Q: What does DFT (LDA) give for an atomically thin sheet of Mn2PAsS6 (Cm) (1L)?
A: The highest spin magnetic moment among all atomic sites is 1.947 μ_B.

Task: estimate the MACE-MPA-0 (machine-learned potential) result for CoNiSi4 (R-3m).
Answer: ΔEf -0.44 eV atom⁻¹

Q: What does DFT-PBE give for a (100)-oriented surface of IrCo2Pt (I-4m2) (3.7-Å-thick slab) (remark: doubtful: it includes the strain energy of another functional's geometry)?
A: The surface formation energy is 2.59 J/m^2.

Task: estimate the DFT-PBE result for a (11-20)-oriented surface of PbSi2Ge3 (P3m1) (6.2-Å-thick slab).
Answer: work function φ 4.45 eV

Task: estimate the DFT-PBEsol result for a neutral silicon vacancy defect (8-fold site) in C49-titanium disilicide (supercell of 30 atoms).
Answer: mean outward relaxation of the nearest neighbours around the defect -0.032 angstrom and largest displacement magnitude among host-lattice atoms 0.123 angstrom

Task: estimate the DFT (LDA) result for Mg8S3O5 (C2).
Answer: hole effective mass (harmonic mean over directions) 0.926 mₑ and excess enthalpy over a mechanical mixture of P42/mnm MgO and P42/mnm MgS 142.7 meV per atom

Q: What does SevenNet-l3i5 (machine-learned potential) give for an aluminum dopant on a cadmium site in CdMgS2 (P3m1) (substituted fraction x = 1/9)?
A: The substitution energy E_sub is -1.01 eV.

Q: What does optB88-vdW give for neutral antisite titanium on the tin sublattice in TiSn2Se6 (R-3) (supercell of 36 atoms)?
A: The electronic DOS in a window of about ±0.4 eV centered on the Fermi energy is 0.417 states/eV per atom.

Task: estimate the MACE-MPA-0 (machine-learned potential) result for Pt2B (P63/mmc).
Answer: ΔEf -0.20 eV atom⁻¹

Q: What does DFT-PBE give for a (110)-oriented surface of LiMgPdSn-type VFeCoSi (4.0-Å-thick slab)?
A: The electronic DOS in a window of about ±0.2 eV centered on the Fermi energy is 0.996 states/eV per atom, the spin polarization P close to the Fermi level is 3.90 % and the highest spin magnetic moment among all atomic sites is 0.376 μ_B.

Task: estimate the DFT (r2SCAN) result for an atomically thin sheet of HfZrSSe2Te.
Answer: length of lattice vector a 3.812 angstrom, lattice parameter b 6.603 angstrom, ⟨dNN⟩ 2.643 angstrom, thickness t measured between outermost atomic centres 3.365 angstrom, mean nearest-neighbour (NN) distance of hafnium for a coordination number of 6 2.688 angstrom and mean nearest-neighbour (NN) distance of zirconium for a coordination number of 6 2.726 angstrom

Task: estimate the DFT-PBEsol result for ThNi (Pnma).
Answer: electronic DOS in a window of about ±0.4 eV centered on the Fermi energy 0.955 states/eV per atom